Computed values

* In3NP2 (100) surface in Imm2, orthorhombic, 7.9 Å film: PBEsol electron affinity 4.32 eV